At the r²SCAN level, LiSi3P3 (Pmc2_1) shows a r2SCAN electronic dielectric constant of 9.14.